Calculated properties

* hexagonal germanium dioxide, Y on the Ge site (Y_Ge), charge 0, spin 1/2, about C1 symmetry, nucleus: Ge with 4 O at 1.73 to 1.81 Å, 1.81 Å from the atom with the most spin: r²SCAN on HSE06 geometries (remark: a lower, rearranged state exists) nuclear quadrupole coupling constant CQ of ⁷³Ge -16.5 MHz, atomic spin population (Voronoi partitioning) -0.010 electrons